Calculated properties

When CdMg2Se3 (P-3m1) is calculated with DFT (PBE), the lowest ω_opt(Γ) (< 0 if imaginary) is 59.94 cm-1.

We ran PET-OMat-S (machine-learned potential) on Pb₅HgSTe₅ (Cm) and found that its lowest ω_opt(Γ) (< 0 if imaginary) is 10.44 cm-1.